First-principles data

compound & symmetry & case & method & remark & result \\
\hline
LiFeBr2I2 & C2 & +1.5% biaxial strain in the (001) plane & GGA-PBEsol & - & effective mass of electrons 5.11 mₑ \\
Sr2WTiO6 & C2/m & -2.4% uniaxial strain along [100] & r2SCAN meta-GGA & - & average DOS within approximately ±0.2 eV of the Fermi level 0.283 states/eV per atom; E_strained − E_unstrained 5.745 meV per atom; uniaxial tensile stress (negative in compression) -6.087 GPa \\
NiAs-type NbS & P63/mmc & started as NiAs type & PET-MAD-S 1.6 (machine-learned potential) & - & Voigt–Reuss–Hill shear modulus 89.96 GPa; VRH Young's modulus 228.4 GPa; C11 232.2 GPa; C12 116.1 GPa; C13 129.1 GPa; C33 282.9 GPa \\
MgY2FeO6 & C2/m & at 6 GPa & GGA-PBEsol & - & average DOS within approximately ±0.2 eV of the Fermi level 0.514 states/eV per atom; spin polarization P close to the Fermi level -100 %; max. atomic spin moment m_s 1.666 μ_B \\
Li4IrAuIn2 & P-6m2 & - & GGA-PBEsol & - & formation energy per atom -0.3 eV/atom \\
Hg3Bi3Te5Se & Cm & - & GGA-PBEsol & - & formation energy per atom -0.2 eV/atom \\
Mo2Br7Cl & Cm & - & r²SCAN+rVV10 & - & formation energy per atom -0.9 eV/atom \\
LaSrO2Br & I4mm & - & GGA-PBEsol & - & lowest Γ-point phonon frequency excluding acoustic modes (imaginary reported as negative) 26.31 cm-1 \\
Au2CoSn & Fm-3m & - & MACE-MPA-0 (machine-learned potential) & not the ground state & formation energy per atom 0.2 eV/atom \\
SrTiAs2O8 & C2/c & on the lattice of SrTiP2O8 & HSE06 hybrid DFT & - & calculated smallest valence-to-conduction band gap at the same k-point 4.467 eV \\
PtS2F2 & C2/m & at 4.5 GPa & r²SCAN+rVV10 & - & volume per atom 16 Å³/atom \\
ZnSiBiSb & I212121 & - & HSE06 hybrid DFT & - & volume per atom 29 Å³/atom \\